Within r2SCAN, Ni2NbTi2 (space group P4/mbm, No. 127) is found to have a magnetic moment of 0.16 μB/atom. Within r2SCAN+U, NiIr2O6 (space group P42/mnm) is found to have a magnetic moment of 0.20 μB/atom. Within r2SCAN, Al9Pt3La2 (space group C2/c, No. 15) is found to have a magnetic moment of 0.05 μB/atom. Within r2SCAN, AlPtCoMn (space group F-43m, No. 216) is found to have a magnetic moment of 1.25 μB/atom. Within r2SCAN, Co3SrP2 (space group C2/m, No. 12) is found to have a magnetic moment of 0.40 μB/atom. Within r2SCAN+rVV10, La3Te (space group Pnma, No. 62) is found to have a magnetic moment of 0.06 μB/atom. Within r2SCAN, Pt3Pd3Rh (space group R-3, No. 148) is found to have a magnetic moment of 0.51 μB/atom. Within r2SCAN+U, SnFeSr2O6 (space group Fm-3m, No. 225) is found to have a magnetic moment of 0.40 μB/atom. Within r2SCAN, Pu(HF2)F2 (space group Cmcm) is found to have a magnetic moment of 0.00 μB/atom. SnMnSe4 (space group P2/m, No. 10) was studied in r2SCAN+rVV10, where its magnetic moment equals 0.00 μB/atom. Within r2SCAN, Ti5In2Sn (space group I4/mmm) is found to have a magnetic moment of 0.00 μB/atom. Within r2SCAN+rVV10, Ba7Se5S (space group Cmcm) is found to have a magnetic moment of 0.08 μB/atom.